Computed values

We ran r2SCAN+D3(BJ) on an atomically thin sheet of 1T-HfS₂ (1-layer) and found that its computed minimum direct band gap is 2.437 eV.
We ran r²SCAN on VB2 [P-3m1] and found that its DOS within ~0.4 eV of EF is 0.374 states/eV per atom.
We ran r²SCAN on a neutral Ni vacancy (site 1 of 5) in MoNi14Ga [P4/mmm] (32-atom cell) and found that its mean outward NN displacement Δr around the defect is -0.030 Å and its largest atomic shift in the host crystal is 0.041 Å.
We ran AM05 on Ca₄CdAu₃Zn₈ [Cm] and found that its DOS within ~0.4 eV of EF is 0.496 states/eV per atom.
We ran r²SCAN on a (10-10)-oriented surface of Pd₆Sn₂Si [P-62m] (18.0 Å thick layer) and found that its surface energy γ is 1.3 J/m2.
In experiments on ZnTe (F-43m), the band gap is 2.28 eV (cubic, 300 K, direct). We ran DSH on ZnTe [F-43m] and found that its computed max. energy gap near EF is 2.683 eV and its computed E_gap (HOMO-LUMO) is 2.683 eV.
We ran PBEsol on CsClF₆ [R-3m] and found that its minimum optical phonon frequency ω_min at the Γ point (imaginary modes negative) is 34.27 1/cm.
We ran r2SCAN+rVV10 on a (001)-oriented surface of CuGaOS [P2₁/c] (14.7 Å thick layer) and found that its electron affinity (EA) is 4.0 eV.
When a (001)-oriented surface of Sr₂Ga₃ [Cmcm] (10.8 Å thick layer) is calculated with r²SCAN, the ⟨dNN⟩ is 2.809 Å, the film thickness t from the outermost nuclear positions is 9.174 Å and the smallest interatomic separation is 2.456 Å.
When NiCu₂Ru₆ [Immm] is calculated with r²SCAN, the DOS within ~0.4 eV of EF is 0.829 states/eV per atom and the energy of mixing ΔE_mix (reference states: NiCu₈ and NiRu₈, both in space group I4/mmm) is 44.32 meV/atom.
When a neutral W-on-V antisite in VW4CN4 [P3m1] (40-atom cell) is calculated with HSE06 (remark: doubtful: the cells may differ in a second way, such as a distortion that only some of them made, so their differences needn't come from the stated change), the DOS within ~0.4 eV of EF is 0.316 states/eV per atom.
We ran PBEsol on the (001) surface of RhBiSe [P213] (12.6 Å film) and found that its surface energy γ is 0.9 J/m2.
When a (010)-oriented surface of ScVO₄ [P2/c] (5.2 Å thick layer) is calculated with r2SCAN+rVV10, the surface energy γ is 0.4 J/m2.
When a N dopant on an O site (next to 1 Hf and 1 Zr) in Ba₃Hf₂ZrO₉ [P-3m1] (1-in-18 replacement) is calculated with vdW-DF2 (remark: doubtful: it includes the strain energy of another functional's geometry), the substitution energy is 5.2 eV.
When a (110)-oriented surface of BaAg₃Sb₂ [C2/m] (8.8 Å thick layer) is calculated with HISS, the DOS within ~0.2 eV of EF is 0.129 states/eV per atom.
We ran MACE-MPA-0 (machine-learned potential) on a Bi dopant on an As site (4-fold site) in Ca₂MgRh₄As₃ [P-4m2] (1-in-12 replacement) and found that its substitution energy is 0.5 eV.